Formula; Space group; Case; Functional; Average Mössbauer isomer shift (IS) referenced to CaSnO3 or SnO2 [mm/s]
Cs2KNaSn4; #63; 119Sn Mössbauer spectroscopy; r²SCAN; 2.34
CoInSn3; #12; 119Sn Mössbauer spectroscopy; r²SCAN; 2.32
La2Pd3CuSn4; P-4m2; 119Sn Mössbauer spectrum; r²SCAN; 1.74
Sr2ZnSn3; Pmm2; 119Sn Mössbauer spectrum; r²SCAN; 1.94
Ba3Ag2Sn3; #63; 119Sn Mössbauer spectroscopy; r²SCAN; 2.02
Y2NiSn4; Amm2; 119Sn Mössbauer spectrum; r²SCAN; 1.97
LaNiPtSn2; #129; 119Sn Mössbauer spectroscopy; r²SCAN; 1.69
MnCoSn; Pmmn; 119Sn Mössbauer spectrum; r²SCAN; 1.58
Sr2AlSn3; Cm; 119Sn Mössbauer spectrum; r²SCAN; 2.20
SrCa3Sn2; Pmc21; 119Sn Mössbauer spectrum; r²SCAN; 1.80
Y3RuSn3; #12; 119Sn Mössbauer spectroscopy; r²SCAN; 1.80
Sr2AgZn4Sn3; #115; 119Sn Mössbauer spectroscopy; r²SCAN; 1.84
Li3Sn2; #11; 119Sn Mössbauer spectroscopy; r²SCAN; 2.15
Sr3Ir2Sn2; #57; 119Sn Mössbauer spectroscopy; r²SCAN; 1.73
PtCu2Sn8; C2/m; 119Sn Mössbauer spectrum; r²SCAN; 2.24
La3Pd2Sn3; #63; 119Sn Mössbauer spectroscopy; r²SCAN; 1.85
In3SnO6; #148; 119Sn Mössbauer spectroscopy; r²SCAN; 0.56
Ca2NiSn3; #8; 119Sn Mössbauer spectroscopy; r²SCAN; 2.09
Mg2Pt3Sn2; #160; 119Sn Mössbauer spectroscopy; r²SCAN; 1.50
Au2InSn2; #11; 119Sn Mössbauer spectroscopy; r²SCAN; 2.65
NiRh2Sn6; P21/c; 119Sn Mössbauer spectrum; r²SCAN; 2.11
Ti2Pt2SnSi; #6; 119Sn Mössbauer spectroscopy; r²SCAN; 1.47
Au3Sn2Bi; #11; 119Sn Mössbauer spectroscopy; r²SCAN; 2.38
Ba2Sn3Ge2; #12; 119Sn Mössbauer spectroscopy; r²SCAN; 2.46